{"compound": "GaAl5As4Sb2", "space_group": "P3m1", "method": "DFT (r2SCAN)", "formation energy per atom [eV atom⁻¹]": -0.4}
{"compound": "C7H9N", "space_group": "C2/c", "system": "under 6 GPa pressure", "method": "PBEsol+D3", "computed min. direct gap [eV]": 3.561}
{"compound": "Mg4PdCu3", "space_group": "P4/mmm", "method": "DFT (r2SCAN)", "density of states within about 0.2 eV of the Fermi energy [states/eV per atom]": 0.299, "G_Hill [GPa]": 45.38, "modulus of elasticity (Hill average) [GPa]": 115.1, "elastic stiffness c11 [GPa]": 160.1, "elastic stiffness c12 [GPa]": 21.85, "elastic stiffness c13 [GPa]": 66.46}
{"compound": "ScTi3N4", "space_group": "P63/mmc", "method": "DFT (PBEsol)", "mean atomic volume [A^3/atom]": 10}
{"compound": "AlSbSSe3", "space_group": "P1", "method": "HISS+SOC", "remark": "doubtful", "reciprocal of the direction-averaged inverse hole effective mass [m0]": 0.612}
{"compound": "ordered HgSe0.5Te0.5", "space_group": "I212121", "method": "DFT (PBEsol)", "mean atomic volume [A^3/atom]": 32}
{"compound": "Fe3Sn2", "space_group": "R-3m", "system": "under 3 GPa pressure", "method": "DFT (PBEsol)", "mean atomic volume [A^3/atom]": 15}
{"compound": "Sc6SnGeN", "space_group": "F-43m", "method": "DFT (r2SCAN)", "remark": "doubtful: it includes the strain energy of another functional's geometry", "formation energy per atom [eV atom⁻¹]": -0.9}
{"compound": "MgInSnP", "space_group": "P4mm", "method": "DFT (r2SCAN)", "formation energy per atom [eV atom⁻¹]": -0.1}
{"compound": "Fe7Si", "space_group": "I4/mmm", "method": "DFT (r2SCAN)", "remark": "doubtful; without LO-TO splitting", "highest-frequency Γ mode without LO–TO splitting [cm⁻¹]": 349}
{"compound": "tungsten", "system": "uniaxial strain ε = -0.5% along [110]", "method": "EAM (force field)", "strain energy [meV atom⁻¹]": 0.498, "uniaxial stress (+ tensile, − compressive) [GPa]": -2.065}
{"compound": "SrLaFe2O5", "space_group": "P4/mmm", "method": "DFT (PBEsol)", "bulk elastic modulus [GPa]": 129}
{"compound": "ordered PbS0.2Se0.8", "space_group": "C2/m", "system": "+2% (001) biaxial strain, out-of-plane dimension fixed", "method": "GFN1-xTB (tight binding)", "strain energy [meV atom⁻¹]": 15.43, "avg. in-plane stress (+ = tension) [GPa]": 4.674}
{"compound": "Ga2AlAs3", "space_group": "Cmc21", "system": "Cmc21 ordering, 44% unlike pairs", "method": "hybrid DFT (HSE06)", "formation energy per atom [eV atom⁻¹]": -0.5}
{"compound": "tungsten diarsenide", "space_group": "C2/m", "method": "HISS", "computed E_gap [eV]": 0.0}
{"compound": "Sn2Hg2SeTe3", "space_group": "R-3m", "method": "DFT (r2SCAN)", "density of states within about 0.2 eV of the Fermi energy [states/eV per atom]": 0.329}